Compound & Case & Functional & Remark & Result \\
\hline
bare Cu(111) surface & reaction [C5H7O2]* + Hf(NMe2)4 → NMe2* + [C5H7O2]Hf(NMe2)3* (Hf(NMe2)4 = tetrakis(dimethylamido)hafnium) at a full inhibitor layer of acetylacetone (enol) (bound by Hacac → C5H7O2* + ½ H2; 2.7 per nm²), 1.48 nm² cell & rev-vdW-DF2//r2SCAN+rVV10 & not checked against measurements; an unconfirmed saddle; includes a rearrangement of the surface & E$_{TS}$ − E$_{IS}$, with the adsorbed state as initial state (IS) 0.81 eV \\
amorphous Al$_{2}$O$_{3}$ film surface with an areal OH density of 7.2/nm² & reaction CF3C2H4SH → C3H4F3S* + H* (by S-H scission), 1.11 nm² cell & optB88-vdW//r2SCAN+rVV10 & r2SCAN+rVV10 missed its lab check on barriers; a lower path may exist; one patch of a glass that a learned potential made; the slab has a lower form & E$_{TS}$ − E$_{IS}$, with the adsorbed state as initial state (IS) 0.90 eV; apparent activation energy relative to the separated reactants -0.16 eV \\
methyl-terminated amorphous SiO$_{2}$ with residual OH (2.8 Si-CH$_{3}$ and 1.4 OH per nm²), a model of SiOCH & reaction OH* + iPrOH → OiPr* + H2O (iPrOH = isopropanol), 1.45 nm² cell & optB88-vdW//r2SCAN+rVV10 & r2SCAN+rVV10 missed its lab check on barriers; one patch of a glass that a learned potential made; the slab may have a lower form & E$_{TS}$ − E$_{IS}$, with the adsorbed state as initial state (IS) 1.35 eV; apparent activation energy relative to the separated reactants 0.39 eV \\
bare Co(0001) surface & reaction C4H9S* → C4H8 + SH* at a full inhibitor layer of butanethiol (bound by BuSH → C4H9S* + ½ H2; 6.1 per nm²), 1.47 nm² cell & r2SCAN+rVV10 & this method missed its lab check on layers' densities and losses; a higher saddle may lie on the way & activation energy barrier 2.20 eV \\